| formula | symmetry | case | functional | formation energy [eV] |
|---|---|---|---|---|
| Zn₇Se₆Te | Imm2 | Cuᵢ⁰, 28-atom cell, from the pure elements | DFT-PBEsol | 2.31 |